Simulation summary

When In6CN2 (C2/m) is calculated with r²SCAN, the average distance from the In site to its 3 nearest neighbors is 2.381 angstrom.